The initial uptake of tetrakis(dimethylamido)hafnium after the inhibitor aniline (100 Pa; a full layer wherever it stays) on bare W(110) vs. amorphous Si3N4, NH2 and NH densities 4.3 and 4.3 nm⁻² (precursor at 10 Pa) was studied in transition-state theory on r2SCAN+rVV10 (no better than guessing on published processes) (remark: this method missed its lab check on sticking probabilities; first steps on ideal surfaces, not a film's selectivity; one patch of a glass that a learned potential made; the slab has a lower form; this approach missed its lab check on selectivity; uptake on W(110) is rough), where its orders of magnitude by which uptake on W(110) is faster than on Si3N4 at 150 °C equals -3.0, its orders of magnitude by which uptake on W(110) is faster than on Si3N4 at 250 °C equals -2.8 and its orders of magnitude by which uptake on W(110) is faster than on Si3N4 at 350 °C equals -2.5.